{"formula": "Nb8Mn3Fe5", "sg": "Pm-3m", "xc": "HISS", "remark": "doubtful: it includes the strain energy of another functional's geometry", "energy of mixing from NbMn and NbFe in the Pm-3m structure [meV/atom]": -64.34}
{"formula": "Nb4MnFe3", "sg": "Im-3m", "xc": "SevenNet-l3i5 (machine-learned potential)", "energy of mixing from NbMn and NbFe in the Pm-3m structure [meV/atom]": -27.96}